Calculated properties

When the (10-10) face of TaWC2 in #194 is calculated with r2SCAN, the work function Φ is 4.94 eV.
We ran r2SCAN on the (100) face of Pr2Tm3Ru2 in #15 and found that its work function Φ is 2.68 eV.
When the (011) face of orthorhombic CoP is calculated with r2SCAN, the work function Φ is 5.23 eV.
We ran r2SCAN on the (11-21) face of SmPd2Al3 in #191 and found that its work function Φ is 4.11 eV.
We ran r2SCAN on the (105) face of SrRh2Ge2 in #139 and found that its work function Φ is 3.16 eV.
We ran r2SCAN on the (210) surface of ZrRhGe in Pnma and found that its work function Φ is 4.38 eV.
When the (001) surface of CaB2C2 in I4/mcm is calculated with r2SCAN, the work function Φ is 1.30 eV.
We ran PBEsol on the (201) face of CaMgCu2Al2 in #65 and found that its work function Φ is 3.74 eV.
When the (10-12) face of Nb5N6 in #193 is calculated with r2SCAN, the work function Φ is 3.35 eV.
When the (101) face of V2Re in #139 is calculated with r2SCAN, the work function Φ is 3.85 eV.
When the (11-20) face of U2Co3Be in #194 (NSP calculation) is calculated with PBEsol, the work function Φ is 3.91 eV.
When the (221) face of Pd3Pb in #221 is calculated with r2SCAN, the work function Φ is 4.40 eV.
We ran r2SCAN on the (310) face of CaNi2In2 in #12 (NSP calculation) and found that its work function Φ is 3.92 eV.
When the (100) face of Mn2Os3Si in #63 is calculated with r2SCAN, the work function Φ is 4.87 eV.
We ran r2SCAN on the (212) face of TiIrPt2 in #123 and found that its work function Φ is 4.76 eV.
We ran r2SCAN on the (0001) face of Ta3Cu2C2 in #166 and found that its work function Φ is 3.92 eV.
We ran r2SCAN on the (100) face of Cu5PdSe4 in #81 and found that its work function Φ is 5.40 eV.
When the (11-22) face of Zr3Nb2Ga3C in #193 is calculated with r2SCAN, the work function Φ is 3.71 eV.
We ran r2SCAN on the (001) face of CaPtSn2 in #71 and found that its work function Φ is 2.98 eV.
We ran r2SCAN on the (20-21) face of TbGa3 in #194 and found that its work function Φ is 4.06 eV.
We ran r2SCAN+rVV10 on the (001) surface of Rb2SrB3CN2 in C2 and found that its work function Φ is 2.53 eV.
We ran r2SCAN on the (0001) face of K2Pt8Zn in #166 and found that its work function Φ is 2.46 eV.
When the (001) face of SrCoAl4 in #51 (NSP calculation) is calculated with PBEsol, the work function Φ is 2.58 eV.
We ran r2SCAN on the (015) face of Ta3W in #71 and found that its work function Φ is 4.07 eV.
When the (041) face of SmCo2RuB2 in #65 is calculated with r2SCAN, the work function Φ is 3.71 eV.
We ran r2SCAN on the (01-12) face of ScFeOs2Al2 in #164 and found that its work function Φ is 4.34 eV.
We ran r2SCAN on the (310) surface of HfZr2Si in P42/n and found that its work function Φ is 3.45 eV.
We ran r2SCAN on the (100) face of AcNiC2 in #38 (NSP calculation) and found that its work function Φ is 2.65 eV.
When the (11-20) surface of Ni2Ga3 in P-3m1 (no spin) is calculated with r2SCAN, the work function Φ is 4.81 eV.
We ran PBEsol on the (10-13) face of PtReN2 in #194 and found that its work function Φ is 5.15 eV.
In experiments on Ti2O3 (R-3c), the work function is 3.9 eV (single crystal, (10-12) face, UHV cleaved). When the (0001) surface of corundum-type Ti2O3 in R-3c is calculated with PBEsol, the work function Φ is 3.15 eV.
We ran PBEsol on the (11-20) face of Hf7N in #194 and found that its work function Φ is 3.27 eV.